{"compound": "HfSiN2O", "space_group": "Cm", "system": "lattice fixed to that of GeSiN2O", "method": "PBE0", "calculated minimum direct band gap [eV]": 5.631}
{"compound": "CrHg2O4", "space_group": "I4/mmm", "method": "TPSS", "DOS near EF (about ±0.2 eV) [states/eV per atom]": 0.306, "DOS spin polarization near EF [%]": 29.08, "largest on-site spin moment [μB]": 1.166}
{"compound": "Al3P2As", "space_group": "I-4m2", "method": "WC", "hole effective mass mh* harmonically averaged over directions [m₀]": 0.305, "G_VRH [GPa]": 43.53, "VRH-averaged elastic modulus E [GPa]": 111.0, "elastic stiffness coefficient c11 [GPa]": 149.2, "elastic stiffness coefficient c12 [GPa]": 35.34}
{"compound": "TiScLa2O6", "space_group": "P4/mmm", "system": "lattice fixed to that of La2ScAlO6", "method": "GGA-PBE", "nearest-neighbor distance averaged over all atoms [Å]": 2.109, "mean Ti-site bond distance (CN = 6) [Å]": 1.941}
{"compound": "WNbS2Se2", "space_group": "P3m1", "method": "rev-vdW-DF2", "volume per atom [Å^3/atom]": 19.9}
{"compound": "NiCoC2O6", "space_group": "R-3", "system": "+1.6% (10-10) biaxial strain", "method": "PET-OMat-S (machine-learned potential)", "strain energy Es [meV atom⁻¹]": 3.329, "average in-plane normal stress (+ tensile, − compressive) [GPa]": 3.370}
{"compound": "PtSnS4", "space_group": "P2/m", "system": "-2% (100) biaxial strain", "method": "r²SCAN+rVV10", "calculated minimum direct band gap [eV]": 1.591}
{"compound": "Mo3WS8", "space_group": "P-6m2", "system": "+2% (0001) biaxial strain", "method": "GFN1-xTB (tight binding)", "remark": "doubtful: it relaxed to a cell whose proportions differ from the given one's by over 8%", "electron effective mass [m₀]": 0.81}